{"compound": "a-InGaZnO4 obtained at a quenching rate of 3 K ps⁻¹", "system": "O atom (bonded to 2 In and 1 Zn; 1.79 Å from the defect) at interstitial H (charge +1; as a hydroxyl; nearest metals Ga at 2.3 Å, Ga at 2.6 Å, In at 2.8 Å, In at 3.1 Å and In at 3.1 Å)", "method": "r²SCAN", "remark": "not checked against measurements; a learned potential made the glass; without the cell's charged background, about 0.2 eV higher per unit of positive charge; with the core hole its sign may differ", "initial-state O 1s binding energy relative to the average for oxygen in the defect-free film [eV]": -0.01, "ΔEB(O 1s, initial state) with respect to the same site in the defect-free cell [eV]": 0.47}